{"formula": "amorphous HfO2 with 6.7 OH groups/nm²", "case": "C atom (bonded to 3 H and N; one of 8 alike) of intact adsorbed Mo(NMe2)4, areal coverage of 0.84 per square nanometer", "xc": "PBEsol ΔSCF on r2SCAN+rVV10 geometries", "remark": "its lab check passed, but had no case like this; one small patch, and a learned potential made the glass; a lower magnetic state wasn't used; at best metastable, as a reacted form is lower", "EB(C 1s) (adsorbate-free surface E_vac = 0, calibrated to one experimental line) [eV]": 289.91}